At the r2SCAN+rVV10 level, the band of the bend of CH bonded to two C and Hf (mixed with the Si-O stretch of OH bonded to Si; the 4th highest in wavenumber of 5 such; 5 modes per cell) at the reacting site after the step O-Hf(C5H5)2Cl* + H2O → O-Hf(C5H5)2(OH)* + HCl (earlier: HfCp2Cl2 binds at O-H and loses Cl as HCl) on Q³ α-cristobalite SiO$_{2}$(101) surface (4.9 SiOH nm⁻²) (1.6 nm² cell) (remark: the product may have lower forms) shows a proportion of the band due to the named motion of 71 %. At the r2SCAN+rVV10 level, the band of the antisymmetric Si-N stretch of NH2 bonded to two Si (mixed with the bend of NH bonded to two Si; 2 modes per cell) at the reacting site after the step N-MoF5* + N2H4 → N-MoF4(NHNH2)* + HF (earlier: MoF6 binds at N-H and loses F as HF; one surface proton had also moved) on β-Si$_{3}$N$_{4}$(0001) with 6.0 NH$_{2}$/nm² and 6.0 NH/nm² (1.5 nm² cell) (remark: the product may have lower forms; less sure, as it couples to atoms that were held) shows a proportion of the band due to the named motion of 39 %.